Compound, Symmetry, System, Functional, Remark, Result
4H-carborundum, -, "Re_C, 4H polytype, quasi-cubic (k) C site, charge +3, Re relaxed off the site, no free-carrier scattering, 1e20 defects/cm³", PBEsol (partly with r2SCAN force constants) + T-matrix and Boltzmann transport, "the same calculation in r2SCAN missed its lab check on dopants that give free carriers; the defect's scattering is probably a little low; from a small supercell, whose images affect the defect strongly", lattice thermal conductivity perpendicular to the c axis at 300 K 91.9 W/(m·K); lattice thermal conductivity along the c axis at 300 K 86.8 W/(m·K)
monoclinic HfO2, P21/c, "P on O's site, threefold O site, charge -1, P relaxed off the site, no free-carrier scattering, 1e20 defects/cm³, averaged over directions", PBEsol (partly with r2SCAN force constants) + T-matrix and Boltzmann transport, the same calculation in r2SCAN missed its lab check on dopants that give free carriers; the defect's scattering is probably a little low; the host's anharmonic force constants fit less well than usual, phonon thermal conductivity at 300 K with defect-induced force-constant changes but no mass difference 10.2 W/(m·K)
ZB indium monophosphide, -, "Sr_In, charge -1, no free-carrier scattering", HSE06 (partly with r2SCAN force constants) + T-matrix and Boltzmann transport, the same calculation in r2SCAN missed its lab check on dopants that give free carriers; the defect's scattering is probably a little low, "kL (300 K, defect conc. 1e17 cm⁻³) 70.1 W/(m·K); phonon heat conductivity for 1 × 10¹⁸ defects per cubic centimetre at 300 K 61.8 W/(m·K); phonon contribution to the thermal conductivity at 300 K with 1 × 10¹⁹ defects per cm³ 43.5 W/(m·K); phononic thermal conductivity at 300 K with 1 × 10²⁰ defects per cubic centimeter 23.9 W/(m·K); phononic thermal conductivity at 300 K with 1 × 10²¹ defects per cubic centimetre 10.1 W/(m·K)"